Simulation summary

- Sb/Cu(100), single adatom at a close-packed step: transition-state theory on RPBE with r2SCAN+rVV10's prefactor (remark: the same calculation in r2SCAN+rVV10 missed its lab check on barriers) rate per path of descending the step by a hop (25 °C) 4e-06 s⁻¹, rate per path of descending the step by a hop (100 °C) 0.015 s⁻¹, rate per path of descending the step by a hop (250 °C) 180 s⁻¹, rate per path of descending the step by a hop (400 °C) 33000 s⁻¹
- a single Ni adatom at an A step (with a square microfacet) of Pd(111): transition-state theory on r2SCAN+rVV10 with PBEsol's prefactor (remark: this method missed its lab check on barriers; the slab's magnetism may be an artefact) rate per path of descending the step by a hop (25 °C) 15 s⁻¹, rate per path of descending the step by a hop (100 °C) 2800 s⁻¹, rate per path of descending the step by a hop (250 °C) 1.1e+06 s⁻¹, rate per path of descending the step by a hop (400 °C) 2.9e+07 s⁻¹
- isolated Sn adatom at the A-type step (square microfacet) of Pt(111): transition-state theory on PBEsol (remark: the same calculation in r2SCAN+rVV10 missed its lab check on barriers) rate per path of descending the step by a hop (25 °C) 950000 s⁻¹, rate per path of descending the step by a hop (100 °C) 1.7e+07 s⁻¹, rate per path of descending the step by a hop (250 °C) 4.6e+08 s⁻¹, rate per path of descending the step by a hop (400 °C) 2.9e+09 s⁻¹
- isolated Ag adatom at the A-type step (square microfacet) of Au(111): transition-state theory on RPBE with r2SCAN+rVV10's prefactor (remark: the same calculation in r2SCAN+rVV10 missed its lab check on barriers) rate per path of descending the step by a hop (25 °C) 1.8e+08 s⁻¹, rate per path of descending the step by a hop (100 °C) 1.1e+09 s⁻¹, rate per path of descending the step by a hop (250 °C) 8.8e+09 s⁻¹, rate per path of descending the step by a hop (400 °C) 2.8e+10 s⁻¹
- isolated Hf adatom at the A-type step (square microfacet) of Os(0001): transition-state theory on RPBE with r2SCAN+rVV10's prefactor (remark: the same calculation in r2SCAN+rVV10 missed its lab check on barriers) rate per path of descending the step by a hop (25 °C) 1.3 s⁻¹, rate per path of descending the step by a hop (100 °C) 380 s⁻¹, rate per path of descending the step by a hop (250 °C) 240000 s⁻¹, rate per path of descending the step by a hop (400 °C) 8.6e+06 s⁻¹
- isolated Ti adatom at the A-type step (square microfacet) of Al(111): transition-state theory on RPBE with r2SCAN+rVV10's prefactor (remark: the same calculation in r2SCAN+rVV10 missed its lab check on barriers; the adatom is metastable, as it's lower once it enters or rearranges the surface) rate per path of descending the step by a hop (25 °C) 0.0077 s⁻¹, rate per path of descending the step by a hop (100 °C) 7.0 s⁻¹, rate per path of descending the step by a hop (250 °C) 16000 s⁻¹, rate per path of descending the step by a hop (400 °C) 1.2e+06 s⁻¹
- isolated Mg adatom at the A-type step (square microfacet) of Ir(111): transition-state theory on RPBE with r2SCAN+rVV10's prefactor (remark: the same calculation in r2SCAN+rVV10 missed its lab check on barriers; only a scale, as the barrier is under 3 kT) rate per path of descending the step by a hop (400 °C) 2e+11 s⁻¹
- isolated W adatom at the A-type step (square microfacet) of Rh(111): transition-state theory on RPBE with PBEsol's prefactor (remark: the same calculation in r2SCAN+rVV10 missed its lab check on barriers; the adatom is metastable, as it's lower once it enters or rearranges the surface) rate per path of descending the step by a hop (25 °C) 7.3e-10 s⁻¹, rate per path of descending the step by a hop (100 °C) 1.6e-05 s⁻¹, rate per path of descending the step by a hop (250 °C) 1.4 s⁻¹, rate per path of descending the step by a hop (400 °C) 780 s⁻¹